First-principles data

bcc Mo(001)/N (6.7 atoms/nm²)/bcc Mo(001) interface, stack order bottom → top, close-packed rows ∥; RPBE (remark: the same calculation in r2SCAN missed its lab check; an idealized interface); W$_{sep}$ (weakest cleavage plane): 3.54 J/m^2
(21$\bar{3}$1) twin boundary in hcp Zr; DFT (r2SCAN) (remark: not checked against measurements; r2SCAN puts another bulk phase lower; may depend on the cell's size; the boundary is a wide layer); interfacial work of separation: 3.00 J/m^2